First-principles data

| compound | space group | system | theory | band gap by PBEsol+U+V [eV] |
|---|---|---|---|---|
| FeV₂O₆ (iron vanadium oxide) | No. 15 | element: Fe | PBEsol+U+V (U and V by linear response) | 3.76 |
| CaLaFeTaO₆ | No. 7 | element: Fe | PBEsol+U+V (U and V by linear response) | 3.98 |